First-principles data

compound, symmetry, case, method, result
trigonal V8Ga2C3N3, No. 164, -, HSE, elastic constant C33 412.0 GPa; elastic constant C44 159.0 GPa; Poisson's ratio (Hill average) 0.252
trigonal Pd2NiTe6, No. 162, "(10-10) surface plane, 17.9 Å film", r²SCAN, density of states within about 0.2 eV of the Fermi level 0.466 states/eV per atom
V2Sn, I4/mmm, "(100) surface, 8.1 Å film", GGA-PBEsol, density of states within about 0.2 eV of the Fermi level 0.882 states/eV per atom
orthorhombic Y5InAl2, No. 69, "neutral Al_Y center (4-fold site), 32-atom cell, from the pure elements", GGA-PBEsol, formation energy -0.2 eV
orthorhombic Ir12NiRu3, No. 71, -, r²SCAN, density 19.84 g/cm³; mean distance to the nearest neighbour 2.685 Å; lattice constant a 5.404 Å; lattice constant b 7.632 Å; lattice constant c 10.83 Å; mean distance from Ni to its 12 nearest neighbours 2.705 Å
Sc4CNSe2, P2/m, -, GGA-PBEsol, density of states within about 0.4 eV of the Fermi level 0.277 states/eV per atom
Ti2Ge, P-62m, "(10-10) surface, 17.9 Å film", GGA-PBEsol, work function 4.0 eV
monoclinic BaSrV4Mo2O16, No. 12, -, HSE, largest spin moment on one atom 1.464 μB